Computed values

NbTa2W13 in Amm2 | MACE-MPA-0 (machine-learned potential) | transverse speed of sound in a polycrystal 2.751 km/s | elastic Debye temperature 361.3 K
Pd2PtZr in P4/mmm | HSE06 (remark: doubtful: the average over energy may be far from the value at the Fermi level itself, and can even change the other way) | density of states within about 0.4 eV of the Fermi level 0.333 states/eV per atom
In7GaSe8, neutral In vacancy (site 3 of 3) in a sheet, 32-atom cell, from the pure elements | HSE06 (remark: doubtful: it includes the strain energy of another functional's geometry) | defect formation energy 2.9 eV
Ba2MgO3 in C2/c, (001) surface, 6.2 Å thick film | r2SCAN | surface energy 0.8 J/m²
AuCuMg3PdY3 in P3, neutral interstitial Au, 27-atom supercell, referenced to the pure elements | HSE06 (remark: doubtful: it includes the strain energy of another functional's geometry) | defect formation energy 0.1 eV
HInK in R-3m, (11-20) surface, 10.2 Å thick film | HSEsol (remark: doubtful: it includes the strain energy of another functional's geometry) | surface energy 0.5 J/m²
CoLaN3 in P-1, (100) surface, 12.1 Å thick film | HSE06 | electron affinity 1.9 eV
Cd5STe4 in Imm2, (100) surface, 6.7 Å thick film | HSE06 | mean distance to the nearest neighbour 2.680 Å | distance between the film's outermost nuclei 5.053 Å | shortest distance between two atoms 2.478 Å